Calculated properties

La2MoO6 (I41/acd), Co_Mo, substituted fraction x = 1/4 | r2SCAN meta-GGA | substitutional energy 7.95 eV
Y3PSe2 (P-3m1), (10-10) surface, 13.8 Å film | DFT (PBEsol) | work function 3.40 eV
ilmenite ZnSnO3, Au_Sn, substituted fraction x = 1/8 | r²SCAN+rVV10 | net spin magnetisation per cell 1 Bohr magnetons | largest local magnetic moment (spin contribution) 0.356 Bohr magnetons
CeIrGe3(100) (I4mm), 8.7 Å thick layer | DFT (PBEsol) | electronic density of states near the Fermi level (within about 0.2 eV) 1.817 states/eV per atom | degree of spin polarisation around EF 70.75 % | largest local magnetic moment (spin contribution) 0.665 Bohr magnetons
B11 TiAg (P4/nmm), Cd substituting for Ti, 1 in 16 | DFT (PBEsol) | substitutional energy 0.75 eV
LaScNi2Sn2 (P-3m1) | r2SCAN meta-GGA | atomic volume 20.9 Å³ per atom
MgHfIr2 (Fm-3m) | DFT (PBEsol) | formation energy -0.81 eV per atom
Ca5Mg(110) (P4/mmm), 11.1 Å thick layer | DFT (PBEsol) | surface energy 0.54 J/m2
MnIrCoAl (F-43m) | HSE06 hybrid DFT (remark: doubtful: it includes the strain energy of another functional's geometry) | formation energy -0.58 eV per atom
CaCu2Ge (P63/mmc), (10-10) surface, 3.6 Å film | HSEsol (remark: doubtful) | electronic density of states near the Fermi level (within about 0.2 eV) 0.247 states/eV per atom
SnSTe (I41md), Te_Sn^0, pure-element reservoirs, 24-atom supercell | DFT-LDA (remark: doubtful: it includes the strain energy of another functional's geometry) | ΔEf 0.56 eV
ordered MgPbS1.5Se0.5 (Pm) | r2SCAN meta-GGA | unit cell dimension a 6.876 Å | lattice parameter b 3.969 Å | lattice parameter c 7.060 Å
K4ZnCdPbSn (Cm) | DFT (PBEsol) | formation energy -0.16 eV per atom
Sc2Pd3Al(10-10) (P-3m1), 11.7 Å thick layer | DFT (PBEsol) | electronic density of states near the Fermi level (within about 0.2 eV) 0.644 states/eV per atom
Rb2Cd2OSe2 (C2/m), neutral Cd vacancy, 28-atom cell | CAM-B3LYP (remark: doubtful: the moment doesn't fit the electron count, so bands are partly filled on this k-mesh) | computed largest eigenvalue gap in the neighborhood of the Fermi level 1.144 eV | computed energy gap between occupied and unoccupied states 0.000 eV | net spin magnetisation per cell 1 Bohr magnetons | largest local magnetic moment (spin contribution) 0.865 Bohr magnetons
CrNiP (P-62m), As_P (9-fold site), substituted fraction x = 1/9 | PET-OMat-S (machine-learned potential) | substitutional energy 1.26 eV